DFT results

[transition-state theory on rev-vdW-DF2//r2SCAN+rVV10 (no better than guessing on published processes)] Si(100)-(2×1), with one Cl on each dimer atom versus amorphous SiO2 with 4.1 OH per nm², initial uptake of BCl3 with no inhibitor, precursor at 10 Pa (remark: this method missed its lab check on sticking probabilities; first steps on ideal surfaces, not a film's selectivity; one patch of a glass that a learned potential made; the limits are for a further step that takes 1 s or no time; the slab has a lower form; this approach missed its lab check on selectivity): log10(uptake rate on Cl-terminated Si / uptake rate on SiO₂) at 400 °C (lower bound) = -27.8, log10(uptake rate on Cl-terminated Si / uptake rate on SiO₂) at 500 °C (lower bound) = -25.8, log10(uptake rate on Cl-terminated Si / uptake rate on SiO₂) at 600 °C (lower bound) = -24.2, upper bound on log₁₀[r_uptake(Cl-terminated Si)/r_uptake(SiO₂)] at T = 400 °C = -22.4, upper bound on log₁₀[r_uptake(Cl-terminated Si)/r_uptake(SiO₂)] at T = 500 °C = -19.5, upper bound on log₁₀[r_uptake(Cl-terminated Si)/r_uptake(SiO₂)] at T = 600 °C = -17.3